DFT (LDA) run on polar orthorhombic (Pca21) ZrO2 with Sr on 3.12% of the cation sites and compensating vacancies on 1.56% of the O sites, (001) film, +3% biaxial strain, Zr31SrO63 SQS cell, homogeneous polarization switching via Pbcm with O crossing the cation planes (remark: the same calculation in r2SCAN+rVV10 missed its lab check; real films switch at far lower fields) finished: intrinsic coercive field from max. dE/dP along the path, forward switching = 13.6 MV/cm, intrinsic coercive field from the maximum slope of the switching path, backward = 13.6 MV/cm
a collision-limit estimate on r2SCAN-D4//PBE0-D3(BJ) run on gas-phase reaction AgCl(NMe3) → AgCl + NMe3 (remark: not checked against measurements) finished: upper-bound log10 k(p→∞) at 200 °C, with k in s⁻¹ = 2.3, upper-bound log10 k(p→∞) at 300 °C, with k in s⁻¹ = 5.0, upper-bound log10 k(p→∞) at 400 °C, with k in s⁻¹ = 6.9
DFT (r2SCAN) run on a-InGaZnO (In:Ga:Zn = 10:1:1), In atom (bonded to 6 O; 3.96 Å from the defect) at an O vacancy holding one H (charge +1; as H on metal; the missing O was bonded to 3 In; nearest metals In at 1.9 Å, In at 2.2 Å, In at 2.8 Å, In at 3.3 Å and In at 3.6 Å) (remark: not checked against measurements; a learned potential made the glass; without the cell's charged background, about 0.2 eV higher per unit of positive charge; with the core hole its sign may differ) finished: initial-state indium 1s core-electron binding energy minus its mean value in the film without defects = 0.03 eV, In 1s BE shift (initial state only, same atom, defective minus pristine) = 0.01 eV
HISS run on substitutional N at the O site in amorphous InGaZnO4 quenched at 3 K/ps, where the host O had bonds of 1.85 Å to Ga and 2.03, 2.07 and 2.09 Å to Zn, Fermi level at the bottom of the conduction band, with respect to 1/2 N2 and 1/2 O2 (remark: a learned potential made the glass; not checked against measurements, and a related check on crystals missed; a single hole may be bound too weakly; one site in one model; includes a lasting rearrangement of the glass) finished: formation energy in charge state 0 = 4.67 eV
r2SCAN+rVV10//rev-vdW-DF2 run on surface reaction SiHF3* → SiF3* + H* on the Si-terminated IrSi(011) surface (axes b < a < c) (remark: the same calculation in rev-vdW-DF2 missed its lab check) finished: forward barrier Ea,fwd, referenced to the adsorbed reactant = 0.02 eV, transition-state energy relative to the gas-phase reactant = -0.30 eV
B3LYP-D4/C-PCM run on second transition state in the aqueous oxidation of the Si-Si bond of SiH2(OH)-SiH2SiH3 (a cluster model of silicon) by HO2⁻, 3 further explicit waters, etchant at 1 mol/L, multistep oxidation; at this point: Si-O forms, Si-Si breaks, O-O breaks and H transfer finished: Si–Si(leaving group) distance = 2.513 Å, unsigned wavenumber of the imaginary mode = 341 1/cm
r2SCAN + defect scattering theory run on orthorhombic PdSi [Pnma, orthorhombic], N substituting for Pd in an off-center position (remark: not checked against measurements) finished: orientationally averaged specific residual resistivity (dilute limit) = 28.6 μΩ cm per at.%, Δρ0,a/c in the dilute limit = 21.1 μΩ cm per at.%, Δρ0,b/c in the dilute limit = 30.6 μΩ cm per at.%, out-of-plane (c-axis) residual resistivity per at.%, dilute limit = 34.1 μΩ cm per at.%
ωB97M-V//ωB97X-D3(BJ) run on TaOI2⁻(g) → TaOI⁻(g) + I(g) (remark: not checked against measurements; includes a large, rough spin-orbit shift; a ground state's spin is unsure) finished: energy of dissociation at 0 K = 3.77 eV
ωB97M-V/SMD//B3LYP-D4 run on aqueous Si-O scission with H2SO4 as the etching species (SiF3-OSiH3 cluster for SiO2), 3 more waters included explicitly, 1 mol dm⁻³ etchant with its components already associated, proceeds associatively (remark: this method missed its lab check) finished: complexation free energy at 25 °C (reactant complex minus separated reactants) = 31.0 kJ/mol, G(first intermediate, adduct) − G(separated reactants) at 25 °C = 42.9 kJ/mol, free energy of intermediate 2 (an adduct) with respect to the isolated reactants at 25 °C = 61.4 kJ/mol, Gibbs energy ΔG of the Si–O bond-breaking transition state TS3 at 25 °C referenced to infinitely separated reactants = 65.6 kJ/mol, Gibbs free energy of the product complex relative to the separated reactants at 25 °C = 55.0 kJ/mol
HSE06-D3(BJ)//r2SCAN+rVV10 run on m-HfO2(-111) surface with mixed hydroxylation, 2.3 bridging and 2.3 terminal OH per nm², reaction O-H* + SiMe3(NMe2) → O-SiMe3* + HNMe2 (first ligand exchange), periodic surface cell, 1.31 nm² (remark: not checked against measurements; other bonds change too) finished: E_rxn (separated products vs. separated reactants) = -1.21 eV, reaction energy to the adsorbed product state, referenced to the separated reactants, before desorption = -1.66 eV, desorption energy of the gaseous product = 0.45 eV
r2SCAN+rVV10 run on 2×1 reconstruction of the clean Si(001) surface, reaction AsH2C(CH3)3(g) → AsHC(CH3)3* + H* (dissociative adsorption; AsHC(CH3)3 goes to the Si atom and H to the Ge atom) at neighbouring atoms of two dimers in one row (bare Si and bare Ge), periodic surface cell, 2.36 nm² (remark: this method missed its lab check on barriers; a state with two lone dangling bonds may have a lower, spin-polarized form) finished: surface reaction barrier from the adsorbed reactant, E_act = 0.43 eV, relative energy of the transition state (zero = separated reactants) = -1.03 eV, energy barrier of the reverse step = 1.00 eV
DFT (LDA) run on antipolar o-Hf0.5Zr0.5O2 (Pbca) with 9.38% of cation sites occupied by Y and 9.38% by P, stress-free, Hf13Zr13Y3P3O64 SQS supercell, one configuration (remark: not checked against measurements; a more distorted form of the stress-free monoclinic phase is lower) finished: energy relative to the monoclinic phase = 53.6 meV per formula unit